{"formula": "Ru", "sg": "P63/mmc", "case": "F-O complex (off-center substitutional F at the Ru site, interstitial O), 96-site supercell, 3.32 Å apart, sharing no host neighbours, F beside 3 Ru, O beside 4 Ru", "xc": "r²SCAN", "change in relaxation volume upon pair formation [Å3]": -0.2, "largest displacement among the host lattice atoms [angstrom]": 0.37, "net Bader charge of fluorine [e]": -0.69, "minimum F-Ru distance [angstrom]": 2.19, "displacement of F from the ideal lattice site [angstrom]": 0.69, "net Bader charge of oxygen [e]": -0.97}